Simulation summary

Formula & Space group & Theory & Lowest zone-center optical phonon frequency (negative if imaginary) [cm⁻¹] \\
\hline
CdBiSbF8 & Cm & HSE06+D3(BJ) & 64.86 \\